amorphous InGaZnO₄ generated with a cooling rate of 270 K/ps, O atom (neighbours Zn at 1.96 Å (which has 4 O), Zn at 1.98 Å (4 O), In at 2.05 Å (4 O); 2.93 Å from the defect) at an O vacancy (charge +2; the missing O was bonded to 1 In and 2 Zn; nearest metals Zn at 1.9 Å, Zn at 2.3 Å, In at 2.4 Å, Zn at 3.3 Å and In at 3.3 Å) / LAK on r2SCAN geometries (remark: such values missed their lab check; a learned potential made the glass; the sign means little, as η is near 1) / C_Q(¹⁷O) 3.77 MHz / electric field gradient asymmetry parameter 0.96